compound, system, functional, remark, result
adsorbate-free Re(0001) surface, "ordered monolayer of the amine C6H7N (R-NH2 → RNH2*, R = phenyl), molecules packed at 4.36 per nm², 2 to a cell", rev-vdW-DF2, not every molecule is bonded to the surface, average number of molecule–surface bonds 0.5 per molecule; molecule–substrate bond length d(N–Re) 2.30 Å
amorphous In-Ga-Zn-O (In:Ga:Zn = 1:2:1), "O atom (bonded to 1 In and 2 Ga; 3.16 Å from the defect) at interstitial H (charge -1; as a hydroxyl; nearest metals Zn at 2.3 Å, Zn at 2.4 Å, Ga at 2.6 Å, Zn at 2.8 Å and Ga at 3.1 Å)", LAK on r2SCAN geometries, "such values missed their lab check; a learned potential made the glass; metals trap two of the electrons, and in HSE06 such forms are almost never as stable as charge +1", ¹⁷O quadrupole coupling C_Q (eQV_zz/h) 4.16 MHz
amorphous ZrO2/amorphous Al2O3 heterostructure, O atom (bonded to 3 Al at 1.75 to 1.96 Å; 4.3 Å from the defect's centre; 4.7 Å into the amorphous Al2O3 from the interface) at an O vacancy (charge +2; 3.0 Å into the amorphous Al2O3 from the interface) in a stack, r2SCAN ΔSCF on HSE06 geometries, atoms' shifts narrowly missed their lab check; one small model of the interface; includes a wider rearrangement of the stack; includes this model's interface dipole, O 1s core-level shift with respect to the mean binding energy in the interior of a-ZrO2 without the defect 1.41 eV
a single W adatom on Mo(110) with Zn in a quarter of its top layer, -, transition-state theory on PBEsol with r2SCAN+rVV10's prefactor, "not checked against measurements; the added element's arrangement is assumed; the prefactor is assumed, and may be tenfold off", single-path rate of place exchange between adatom and surface atom at 25 °C 7.2e-07 s⁻¹; single-path rate of place exchange between adatom and surface atom at 100 °C 0.0037 s⁻¹; single-path rate of place exchange between adatom and surface atom at 250 °C 61 s⁻¹; single-path rate of place exchange between adatom and surface atom at 400 °C 14000 s⁻¹